hydroxyl-covered monoclinic ZrO$_{2}$($\bar{1}$11) with a bridging OH density of 4.5 × 10¹⁴ cm⁻², surface Zr atom (bonded to 6 O, and to As of the adsorbate; 1.6 Å below the adsorbate-free surface's top heavy atom) beside intact adsorbed AsH3, coverage 0.75 × 10¹⁴ cm⁻² | PBEsol ΔSCF on r2SCAN+rVV10 geometries (remark: its lab check passed, but had no case like this; its calibration, in a metal, may not carry over; less sure for a transition metal in a compound) | BE(Zr 3d5/2) relative to E$_{vac}$ of the surface prior to adsorption (single-line experimental calibration): 185.54 eV